Simulation summary

Compound  Space group  Method  Largest magnitude of the magnetisation integrated over one Ni-centred atomic sphere [μB]
lanthanum nickel indium oxide (La2NiInO6)  P2_1/c  HSE06  0.94